At the r²SCAN+U level, MoO₃Y (R3c) shows a net magnetic moment μ of 0.00 μ_B/atom. At the r²SCAN+rVV10 level, Ag₃KLi₂S₃ (P6₃/mcm) shows a formation energy per atom of -0.75 eV per atom. According to r²SCAN+U+rVV10, Cs2VBr6 (I4/mmm) (remark: the magnetic order is undecided) has a net magnetic moment μ of 0.11 μ_B/atom. At the DFT-r2SCAN level, Co₃NPt (Pm3̄m) shows an energy above the convex hull of competing phases of 58 meV/atom and a Fermi-level density of states of 0.86 per eV per atom. According to DFT-r2SCAN, B₂Ba₂CrO₆ (C2/m) has a maximum local magnetic moment of 2.99 μ_B, a saturation magnetization of 0.00 T and a FM stabilisation energy against the most favourable competing order of -4 meV per magnetic atom. At the r²SCAN+rVV10 level, K₂Te₅ (Cmcm) shows an energy above the convex hull of competing phases of -4 meV/atom. According to r²SCAN+U (U by linear response), Fe₂Li₃O₈V₃ (C2/m) has a r2SCAN bandgap with only the r2SCAN-derived Hubbard U of 3.24 eV. At the DFT-r2SCAN level, La₅S₈Tl (I4̄) shows a computed bandgap of 1.71 eV. According to DFT-r2SCAN, Sc3CuAu2In3 (P-62m) has a volume of 19.6 Å^3/atom. At the DFT-r2SCAN level, NiPZr (P6₃/mmc) shows a formation energy per atom of -1.25 eV per atom. According to DFT-HSE06, As₂NiO₆ (P3̄1m) has a computed bandgap of 4.53 eV. According to DFT-r2SCAN, MnO (P4/nmm) has a formation energy per atom of -1.65 eV per atom. In experiments on MnO (cubic, Fm-3m), the formation enthalpy is -385 kJ/mol (298 K).